First-principles data

DFT (r2SCAN) gives Ca3ErPd4 (Im-3m) (spin-orbit: if heavy) a r2SCAN square-wire resistivity ρ (w = 8 nm, T = 300 K, any SOC correction included) of 22.6 micro-ohm cm.